Calculated properties

Compound; System; Method; Remark; Core-level Zn 2p3/2 binding energy (from the vacuum level of the adsorbate-free surface, calibrated to one measured line) [eV]
bare amorphous InGaZnO4 substrate; "surface Zn atom (bonded to 3 O, and to C of the adsorbate; 1.6 Å below the adsorbate-free surface's top heavy atom) beside intact adsorbed GaMe3, surface coverage 0.86 nm⁻²"; PBEsol ΔSCF on r²SCAN+rVV10 geometries; "its lab check passed, but had no case like this; one small patch, and a learned potential made the glass; its calibration, in a metal, may not carry over; at best metastable, as a reacted form is lower"; 1027.30